| crystal | symmetry | functional | result |
|---|---|---|---|
| MgCu₄In | F4̄3m | r2SCAN meta-GGA | root-mean-square band velocity at E_F 7.70 10⁵ m/s; plasma frequency ω_p along a 6.92 eV; ω_p,b 6.92 eV; ω_p,c 6.92 eV |
| Sr₃Fe₃TaSi₂O₁₄ | P321 | derived from displacements and Berry phases for the dielectric response (r2SCAN+U) | average polar-mode frequency ⟨ω⟩ 67 1/cm |
| Fe₃Ga₄(111̄) | C2/m | r2SCAN meta-GGA | WF 4.10 eV |
| ZrTi₂(112̄1) | P6/mmm | r2SCAN meta-GGA | WF 3.40 eV |